intermetallic SrCuIn3 [I4mm] was studied in LDA, where its electronic DOS in a window of about ±0.2 eV centered on the Fermi energy equals 0.386 states/eV per atom.
diiron silicide [P-3m1] (-0.8% uniaxial strain along [0001]) was studied in OFR2, where its electronic DOS in a window of about ±0.2 eV centered on the Fermi energy equals 0.467 states/eV per atom, its spin polarization around the Fermi energy equals 77.51 % and its highest spin moment of any atom equals 2.569 μ_B.
Within HSE06, zinc indium antimonide (Zn2InSb2) [P-3m1] is found to have an electronic DOS in a window of about ±0.2 eV centered on the Fermi energy of 0.296 states/eV per atom.
intermetallic MnCu2Ga [P4/mmm] was studied in GGA-PBEsol (remark: not the ground state; doubtful: it relaxed to a cell whose proportions differ from the given one's by over 8%), where its electronic DOS in a window of about ±0.2 eV centered on the Fermi energy equals 0.588 states/eV per atom, its mean Fermi speed equals 3.273 10⁵ m/s, its spin polarization around the Fermi energy equals -49.71 %, its Voigt–Reuss–Hill shear modulus equals 67.61 GPa, its isotropic Young's modulus in the Voigt–Reuss–Hill (VRH) scheme equals 175.8 GPa and its highest spin moment of any atom equals 2.534 μ_B.